potassium (K), (001) film, thickness ≈ 8 Å, Pb substituted for the outermost K by DFT-PBE -> work function 4.25 eV